Simulation summary

1. Pm-3n Mo3Si(111) on P-3m1 BaMg2P2(0001): r2SCAN+rVV10 with HSE06 band edges (remark: this method failed a lab check: a barrier's change between two metals on one substrate) n-type Schottky barrier height 0.344 eV, p-type Schottky barrier height 1.41 eV
2. SnF3 (111) grown on rhombohedral MoS2 (0001): r2SCAN+rVV10 work of separation per unit area 0.168 J/m^2, smallest cross-interface atomic separation 3.10 angstrom, interface dipole potential 0.268 eV